Simulation summary

Q: What does MGGAC give for zinc-blende MgTe (at 4.5 gigapascals)?
A: The electron effective mass m* is 0.37 m₀.